First-principles data

With PBEsol+DMFT, we obtain for Mn2FePtPd2 in P4mm (+3% uniaxial strain along [110]) (remark: not the ground state) a largest long-lived d-shell local moment in the paramagnetic state of 4.057 μB and a maximum instantaneous local moment of a d shell of 4.134 μB.

With PBEsol+DMFT, we obtain for Cr2Fe2PtNi3 in I4mm a largest long-lived d-shell local moment in the paramagnetic state of 2.158 μB and a maximum instantaneous local moment of a d shell of 2.543 μB.

Calculations on B2 cobalt monosilicide with PBEsol+DMFT yield a largest long-lived d-shell local moment in the paramagnetic state of 0.259 μB, a maximum instantaneous local moment of a d shell of 1.310 μB and a quasiparticle mass enhancement factor m*/m_b of 1.448.

With PBEsol+DMFT, we obtain for Ni7 Ta1 in Fm-3m, No. 225 (-3% uniaxial strain parallel to [110]) a largest long-lived d-shell local moment in the paramagnetic state of 0.346 μB, a maximum instantaneous local moment of a d shell of 1.055 μB and a quasiparticle mass enhancement factor m*/m_b of 1.739.

Calculations on Mo3 O8 Sr2 in C2/m, No. 12 with PBEsol+DMFT yield a largest long-lived d-shell local moment in the paramagnetic state of 0.109 μB and a maximum instantaneous local moment of a d shell of 1.630 μB.

Calculations on Al3 Ni4 W1 in I4/mmm, No. 139 with PBEsol+DMFT yield a largest long-lived d-shell local moment in the paramagnetic state of 0.039 μB, a maximum instantaneous local moment of a d shell of 0.989 μB and a quasiparticle mass enhancement factor m*/m_b of 1.166.

With PBEsol+DMFT, we obtain for hcp Ni in P63/mmc (+1.5% uniaxial strain along [0001]) a largest long-lived d-shell local moment in the paramagnetic state of 0.328 μB, a maximum instantaneous local moment of a d shell of 1.041 μB and a quasiparticle mass enhancement factor m*/m_b of 2.281.

With PBEsol+DMFT, we obtain for O6 Ru1 Sr2 Zn1 in C2/m, No. 12 a largest long-lived d-shell local moment in the paramagnetic state of 1.412 μB and a maximum instantaneous local moment of a d shell of 2.097 μB.